Calculated properties

## model 2 of the SiO2/Si(001) interface, Si atom (bonded to 2 O at 1.60 to 1.62 Å, 1 N at 1.72 Å and 1 Si at 2.39 Å; bonded to the added N; 0.6 Å into the Si from the interface) at a regular Si-Si bond with added H and NH2 (charge 0; 0.4 Å into the Si from the interface) in a stack
HSE06 ΔSCF results
remark: atoms' shifts narrowly missed their lab check; one small model of the interface; the frozen core made Si's shifts 12% too large in test molecules
change in the same atom's Si 2p binding energy on introducing the defect: 0.38 eV